Computed values

- alpha-Al2O3 (R-3c), interstitial Pt, net spin 0 μB at charge 0 and 1 μB at charge -1, in a metastable form at charge 0: HSE06 hybrid DFT (remark: one charge is never the lowest (negative U); such energies were too low in their lab check) vertical photoionization energy (electron release from charge -1) 3.14 eV, vertical emission energy if radiative (hole capture at charge -1) 4.97 eV
- monoclinic hafnium oxide (P2_1/c, no. 14), vacancy–Mg defect pair (V_O–Mg_Hf), on the O site with 3 Hf neighbours at a mean 2.08 Å, net spin 0 μB at charge 0 and 1 μB at charge -1, in a metastable form at charge 0: r2SCAN meta-GGA (remark: such energies were too low in their lab check) vertical photoionization energy (electron release from charge -1) 2.14 eV
- rutile TiO2 (P42/mnm), Cr on Ti's site, net spin 1 μB at charge +1 and 2 μB at charge 0: DD-r²SCAN (remark: a lower electronic state was found; depends on the cell's size; the host also self-traps holes; such values missed their lab check) vertical photoionization energy (hole release from charge +1) 1.84 eV